DFT results

* GaAlAsSb [No. 160], (11-20) face, 10.4 Å film: HSE03 theoretical direct band gap 1.265 eV
* scheelite-type CsTcO4, (001) face, 7.0 Å film: DFT (PBEsol) theoretical direct band gap 3.736 eV